Calculated properties

[HSE06 on r2SCAN geometries] InGaZnO4 (amorphous), O atom (bonded to 1 In, 1 Ga and 1 Zn; 3.08 Å from the defect) at an O vacancy holding one H (charge -1; as H on metal; the missing O was bonded to 1 In and 3 Zn; nearest metals Zn at 1.7 Å, Zn at 1.9 Å, Zn at 2.6 Å, In at 3.1 Å and Ga at 3.3 Å) (remark: such values missed their lab check; a learned potential made the glass; metals trap two of the electrons, and in HSE06 such forms are almost never as stable as charge +1): NQCC C_Q for ¹⁷O = 5.13 MHz
[HSE06 on r2SCAN geometries] amorphous 3:1:1 indium-gallium-zinc oxide, O atom (of a hydroxyl; neighbours In at 2.13 Å (which has 6 O), In at 2.35 Å (6 O), In at 2.63 Å (6 O); H at 0.991 Å; 0.99 Å from the defect) at an O vacancy holding two H (charge +2; as one H on metal and a hydroxyl; the missing O was bonded to 3 In; nearest metals In at 1.8 Å, In at 2.5 Å, In at 2.7 Å, Zn at 3.3 Å and In at 3.5 Å) (remark: such values missed their lab check; a learned potential made the glass; the sign means little, as η is near 1): NQCC C_Q for ¹⁷O = 4.83 MHz, asymmetry parameter η of the electric field gradient tensor = 0.93
[HSE06 ΔSCF on r2SCAN+rVV10 geometries] a-Al2O3 (7.2 OH/nm²), Cl atom (bonded to Si; Cl-Si 2.18 Å; one of 2 alike) of intact adsorbed SiCl4, coverage 0.90 × 10¹⁴ cm⁻² (remark: its lab check passed, but had no case like this; one small patch, and a learned potential made the glass; the surface is metastable, as it has a lower form; a bond of the surface opens): Cl 2p3/2 BE (vs. E_vac of the adsorbate-free surface, one-point calibration to experiment) = 203.97 eV
[HSE06 (relaxed in HSE06)] substitutional F on the O site in amorphous In-Zn-O (In:Zn = 1:1), on a threefold-coordinated O site with Zn (1.86, 1.88 Å) and In (2.07 Å) neighbors in the pristine host (remark: a learned potential made the glass; not checked against measurements; one site in one model): O-vacancy filling reaction energy vs. ½F2 (q_empty = 0, q_filled = +1, E_F at CBM, favorable below zero) = -3.99 eV, O-vacancy filling reaction energy vs. ½F2 (q_empty = +2, q_filled = +1, E_F at CBM, favorable below zero) = -4.90 eV
[DFT-PBEsol] SrTiO3 (perovskite, 4 f.u. cell, 1 La in place of Sr, 1 Al in place of Ti), most stable arrangement found, (001)-oriented film, -2% in-plane biaxial strain, P2 symmetry, pseudocubic a ≤ b, monodomain, clamped-cell response at 0 K (remark: the same calculation in r2SCAN+rVV10 missed its lab check; for one orientation of the dopants; r2SCAN+rVV10 missed a lab check of how strain shifts anatase's soft mode; omits the quantum motion that keeps real SrTiO3 non-polar): P_ind normal to the film (E = 1 MV/cm, softer sense) = 7.61 μC/cm2, out-of-plane W_st at 1 MV/cm (softer field polarity) = 3.66 J/cm³
[optB88-vdW//r2SCAN+rVV10] disordered RuO2 layer on Ru(0001), with 3.8 OH per nm² (a model of ruthenium's native oxide), reaction O-[C3H9Si]* + MoCl5 → O-MoCl4* + [C3H9Si]Cl at a full inhibitor layer of (dimethylamino)trimethylsilane (bound by SiMe3(NMe2) + H* → SiC3H9* + C2H7N; 2.5 per nm²), less one molecule per cell,, 1.57 nm² cell (remark: not checked against measurements; a surface atom is drawn up, over an unknown barrier; its electronic state is in doubt; one patch of a glass that a learned potential made; other bonds change too): reaction energy before product desorption, relative to the separated reactants = -0.86 eV, net reaction energy with reactants and products at infinite separation = -1.27 eV
[B2GP-PLYP-D3(BJ)//ωB97X-D3(BJ)] gas-phase reaction e + TiCl(OH) → OH⁺ + TiCl + 2e (remark: not checked against measurements): thermochemical reaction threshold ΔE(0 K) = 18.27 eV
[r2SCAN+rVV10//rev-vdW-DF2] SiCl3OCH(CH2N(CH3)2)(CH3) adsorbed on Si-terminated NiSi2(111) (remark: the same calculation in rev-vdW-DF2 missed its lab check on binding energies): adsorption Gibbs free energy ΔG_ads(T, p) at T = 200 °C and p = 10 Pa, harmonic approximation = 0.23 eV, adsorption Gibbs free energy ΔG_ads(T, p) at T = 300 °C and p = 10 Pa, harmonic approximation = 0.52 eV, adsorption Gibbs free energy ΔG_ads(T, p) at T = 400 °C and p = 10 Pa, harmonic approximation = 0.82 eV